We ran r2SCAN0 on 3C-SiC [F-43m, cubic] and found that its elastic stiffness c33 is 435 GPa, its elastic stiffness c44 is 274 GPa and its elastic stiffness c66 is 274 GPa. Measurements on SiC (F-43m) find a C44 of 256 GPa (β, single crystal, 298 K).